{"compound": "LaPd4Se2", "space_group": "P42/mnm", "system": "Te substituting for Se, 1 in 8", "method": "PBEsol", "substitutional energy [eV]": 0.13}
{"compound": "In5Ga2Sn4", "space_group": "C2/m", "system": "Ge substituting for Sn (8-fold site), 1 in 12", "method": "HSE06", "substitutional energy [eV]": 0.30}
{"compound": "ordered SnS₁.₅Se₀.₅", "space_group": "C2", "system": "Te-on-S substitution (site 2 of 2), 1 in every 18 substituted", "method": "PBEsol", "substitutional energy [eV]": 0.51}
{"compound": "CdHg₂S₂Se", "space_group": "C2", "system": "Sb-on-Se substitution, 1 in every 4 substituted", "method": "r2SCAN+D3(BJ)", "substitutional energy [eV]": 1.36}
{"compound": "GaAlNP", "space_group": "Cm", "system": "Sb-on-P substitution (site 2 of 3), 1 in every 9 substituted", "method": "PET-MAD-S 1.6 (machine-learned potential)", "substitutional energy [eV]": 2.75}
{"compound": "Sc3AsTe", "space_group": "P21/m", "system": "In substituting for Sc (12-fold site), 1 in 18", "method": "optB88-vdW", "remark": "doubtful: it includes the strain energy of another functional's geometry", "substitutional energy [eV]": 0.71}
{"compound": "Ag₃CuIn₄Te₈", "space_group": "P4̄", "system": "Ge-on-In substitution (site 2 of 3), 1 in every 8 substituted", "method": "vdW-DF2", "remark": "doubtful: it includes the strain energy of another functional's geometry", "substitutional energy [eV]": 0.94}
{"compound": "RuRhNiAl₃", "space_group": "P4mm", "system": "Ge-on-Al substitution (next to 6 Al, 4 Ni and 4 Ru), 1 in every 12 substituted", "method": "r2SCAN+rVV10", "substitutional energy [eV]": 0.94}
{"compound": "LiBa₂AlS₄", "space_group": "P2₁/m", "system": "Cl-on-S substitution (site 1 of 3), 1 in every 16 substituted", "method": "PBEsol", "substitutional energy [eV]": 0.67}
{"compound": "ordered Sn₀.₅Ge₀.₅Se₀.₇₅Te₀.₂₅", "space_group": "Pm", "system": "Bi-on-Se substitution (site 4 of 6), 1 in every 12 substituted", "method": "r2SCAN", "remark": "doubtful: it includes the strain energy of another functional's geometry", "substitutional energy [eV]": 1.92}
{"compound": "Mg₃Pb₅S₇Se", "space_group": "Cm", "system": "Cl-on-S substitution (site 7 of 7), 1 in every 21 substituted", "method": "r2SCAN", "substitutional energy [eV]": -0.26}
{"compound": "chalcopyrite CuInSe2", "space_group": "I-42d", "system": "Rh substituting for In, 1 in 8", "method": "BEEF-vdW", "remark": "doubtful: it includes the strain energy of another functional's geometry", "substitutional energy [eV]": 1.78}
{"compound": "ordered InP₀.₅As₀.₂₅Sb₀.₂₅", "space_group": "Cm", "system": "C-on-As substitution (site 2 of 2), 1 in every 6 substituted", "method": "PET-OMAD-S (machine-learned potential)", "substitutional energy [eV]": 2.83}
{"compound": "UIrGa₅", "space_group": "P4/mmm", "system": "Si-on-Ga substitution (12-fold site), 1 in every 20 substituted", "method": "r2SCAN", "substitutional energy [eV]": 0.10}
{"compound": "Ca₃Ir₂Ga", "space_group": "R3̄c", "system": "Ge-on-Ga substitution, 1 in every 4 substituted", "method": "PBEsol", "substitutional energy [eV]": -0.37}
{"compound": "tetragonal Pt₂Si", "system": "Bi-on-Pt substitution, 1 in every 32 substituted", "method": "PBEsol", "substitutional energy [eV]": 4.07}
{"compound": "LiH₂OCl", "space_group": "Pmma", "system": "Se-on-Cl substitution, 1 in every 8 substituted", "method": "MS1", "remark": "doubtful: it includes the strain energy of another functional's geometry", "substitutional energy [eV]": 3.07}
{"compound": "SrLa2SnO6", "space_group": "R-3", "system": "Ba substituting for Sr, 1 in 4", "method": "HSE06", "remark": "doubtful: it includes the strain energy of another functional's geometry", "substitutional energy [eV]": 0.88}
{"compound": "MgLa₂GeO₆", "space_group": "R3̄", "system": "Al-on-Ge substitution, 1 in every 4 substituted", "method": "r2SCAN+D3(BJ)-ATM", "substitutional energy [eV]": -1.28}
{"compound": "ZrSnS2Se2", "space_group": "P3m1", "system": "Sb substituting for S (next to 3 Zr), 1 in 8", "method": "r2SCAN", "remark": "doubtful: it includes the strain energy of another functional's geometry", "substitutional energy [eV]": 3.25}
{"compound": "Au₇AgSn₂Sb₂", "space_group": "C2/m", "system": "Ge-on-Sn substitution, 1 in every 8 substituted", "method": "BEEF-vdW", "remark": "doubtful: it includes the strain energy of another functional's geometry", "substitutional energy [eV]": 0.32}
{"compound": "InGa4AlSb6", "space_group": "Pm", "system": "Sn substituting for Al, 1 in 4", "method": "r2SCAN", "remark": "doubtful", "substitutional energy [eV]": 0.95}
{"compound": "NpIn₃", "space_group": "Pm3̄m", "system": "Y-on-Np substitution, 1 in every 8 substituted", "method": "SOGGA11", "remark": "doubtful", "substitutional energy [eV]": -3.43}
{"compound": "Ti₆Ir₇Al₁₆", "space_group": "Fm3̄m", "system": "Mn-on-Ir substitution (site 1 of 2), 1 in every 7 substituted", "method": "HSE06", "substitutional energy [eV]": 3.38}
{"compound": "L12 TiIr3", "space_group": "Pm-3m", "system": "V substituting for Ir, 1 in 24", "method": "SevenNet-l3i5 (machine-learned potential)", "substitutional energy [eV]": 0.44}
{"compound": "Cd₆S₅Se", "space_group": "R3", "system": "In-on-Cd substitution (site 1 of 4), 1 in every 12 substituted", "method": "r2SCAN", "remark": "doubtful", "substitutional energy [eV]": 1.13}
{"compound": "ZnO2", "space_group": "Pa-3", "system": "Li substituting for Zn, 1 in 16", "method": "PBEsol", "substitutional energy [eV]": -0.73}
{"compound": "Ba₂Ga₇Sn", "space_group": "C222", "system": "Cu-on-Ga substitution (site 3 of 5), 1 in every 21 substituted", "method": "PBEsol", "substitutional energy [eV]": 0.40}
{"compound": "MgAl₂Se₄", "space_group": "I4̄2m", "system": "Te-on-Se substitution, 1 in every 20 substituted", "method": "PBEsol", "substitutional energy [eV]": 0.85}
{"compound": "Y₂PtPd₃In₂", "space_group": "P3m1", "system": "Cd-on-In substitution (next to 6 Pd), 1 in every 8 substituted", "method": "N12", "remark": "doubtful: it includes the strain energy of another functional's geometry", "substitutional energy [eV]": 0.48}
{"compound": "ZrTi2Pt3Si3", "space_group": "P3m1", "system": "Al substituting for Si (site 1 of 3), 1 in 12", "method": "r2SCAN", "substitutional energy [eV]": 0.63}
{"compound": "Sc₂AsS", "space_group": "R3̄m", "system": "Mo-on-Sc substitution, 1 in every 14 substituted", "method": "r2SCAN+SOC", "substitutional energy [eV]": 4.02}